Rh (Fm-3m), adsorbed atomic O on the (111) surface, unreconstructed, with the B step (close-packed, with a triangular microfacet), on the vicinal (332) surface with terraces 12.3 Å wide, one O per 8.0 Å of step, with O at the step, bonded to 2 Rh of the step's edge; RPBE on rescaled PBEsol geometries (remark: not checked against measurements); relative energy ΔE with respect to the most favorable terrace site: -0.24 eV
C2H6 adsorbed on Si-terminated hexagonal MoSi2(10-11); rev-vdW-DF2; C–H bond distance in the adsorbate: 1.10 angstrom; adsorbate C–C bond length: 1.53 angstrom
L12 NbRu3 (Pm-3m); DFT (r2SCAN) (remark: not checked against measurements); ρ₀λ product (constant mean free path approximation): 4.87 ×10⁻¹⁶ Ω m²
(001) face of silicon (2×1 structure, rest of the surface covered with H), band of the Si-Si stretch of SiH3 bonded to Si (mixed with the motion of the slab's own bonds; one mode per cell) at the reacting site after the step Si2H6(g) → Si2H5* + H* (at the two atoms of one dimer (bare Si and bare Si)), simulation cell of 2.4 nm²; r²SCAN+rVV10 (remark: not checked against measurements; this method's intensities are noisy on Si and Ge, and weak ones by twofold or more; the product may have lower forms); IR intensity per cell from the dynamic dipole normal to the surface: 0.1 km/mol
tetragonal SrTiO3 (I4/mcm, tetragonal), vacancy on the Sr sublattice complexed with interstitial H (V_Sr–H_i), charge 0, spin 1/2, about C1 symmetry, nucleus: O with 2 Ti at 1.90 to 2.06 Å and 2 Sr at 2.56 to 2.72 Å, 2.66 Å from the atom with the most spin; hybrid DFT (HSE06) (remark: this charge is never the stable one; some of the distortion may be the host's own); smallest-magnitude principal value of the ¹⁷O hyperfine tensor: 1.25 MHz; oxygen-17 hyperfine interaction tensor eigenvalue with the middle absolute value: 1.44 MHz; largest-magnitude principal value of the ¹⁷O hyperfine tensor: -33.5 MHz; core correction A1c to the ¹⁷O Fermi-contact hyperfine coupling: 10.0 MHz
TiAl3 (I4/mmm), N trapped at a vacancy of Al, the lowest of the inequivalent Al sites, N next to 3 Al and 2 Ti; r²SCAN+rVV10 on rescaled r²SCAN geometries (remark: not checked against measurements); interstitial N–vacancy binding energy without zero-point correction (positive = attractive): 1.05 eV; N–vacancy binding energy (relative to interstitial N, positive for attraction, with r2SCAN ZPE correction): 1.04 eV
bare NiSi(010), in the setting Pnma, whose b is the shortest axis, Mo atom (in Cl3MoO; bonded to O and 3 Cl, and to Si of the surface) of reacted MoOCl4 (split into Cl3MoO (on Ni and Si) and Cl (on Si)), coverage 0.89 per nm²; r²SCAN ΔSCF on r²SCAN+rVV10 geometries (remark: its lab check passed, but had no case like this; the thin slab distorts; the surface is metastable, as it has a lower form; its calibration, in a metal, may not carry over; other products may be lower; less sure for a transition metal in a compound); Mo 3d5/2 core-level binding energy relative to EF (calibrated against one experimental peak): 228.57 eV
gas-phase insertion NbH3Cp2 + SiH2 → NbH2(SiH3)Cp2; PBE0-D3(BJ)//ωB97X-D3(BJ) (remark: the same calculation in ωB97M-V missed its lab check on transition metals' reaction enthalpies); enthalpy of reaction at 298 K: -292.0 kJ mol⁻¹
methylated amorphous SiO2 (a model of SiOCH), with 2.8 Si-CH3 and 1.4 OH per nm², carrying the product of O-H* + Ru(cymene)(chd) → O-Ru(cymene)(chd·H)*, reaction Ru(cymene)(chd·H)* + H2 → RuH(cymene)(chd·H)* + H* (with that H on an atom that held the fragment), 1.45 nm² cell, gas at 10 Pa; transition-state theory on HSE06-D3(BJ)//r²SCAN+rVV10 (remark: not checked against measurements; a by-product's leaving isn't counted; a lower path may exist; a product has no bond to the surface, and might desorb; one patch of a glass that a learned potential made; other bonds change too; the product can fall back, so it assumes a further step that takes 1 s; the slab may have a lower form; with estimated vibrations); log₁₀ of the net reaction rate per surface site (s⁻¹) at 150 °C, side reactions ignored: -8.8; log₁₀ of the net reaction rate per surface site (s⁻¹) at 250 °C, side reactions ignored: -6.4; log₁₀ of the net reaction rate per surface site (s⁻¹) at 350 °C, side reactions ignored: -5.1; log₁₀ of the net reaction rate per surface site (s⁻¹) at 450 °C, side reactions ignored: -5.6
the reaction CHNH2* → NH2* + CH* on Si-terminated NbSi2(10-12); optB88-vdW//rev-vdW-DF2 (remark: the same calculation in rev-vdW-DF2 missed its lab check; the surface itself rearranges); activation energy from the adsorbed reactant: 0.96 eV
gas-phase dissociative ionization e⁻ + GeMe3(NC4H8) → GeMe2(NC4H8) + CH3⁺ + 2 e⁻, ligand: pyrrolidino; PBE0-D3(BJ)//ωB97X-D3(BJ) (remark: not checked against measurements); thermochemical threshold at 0 K: 13.18 eV
bare β-Si3N4(0001), C atom (bonded to H and 2 C, and to N of the surface; C-C 1.55 to 1.57 Å, C-surface N 1.49 Å) of intact adsorbed aniline, coverage 0.67 per nm²; r²SCAN ΔSCF on r²SCAN+rVV10 geometries (remark: its lab check passed, but had no case like this; the surface is metastable, as it has a lower form); C 1s binding energy (referenced to the vacuum level of the adsorbate-free surface, calibrated to one measured line): 291.72 eV